| Crystal | Space group | Theory | Atomic volume [A^3/atom] |
|---|---|---|---|
| Co3PdMn4 | Im-3m | PET-OMat-S (machine-learned potential) | 12.5 |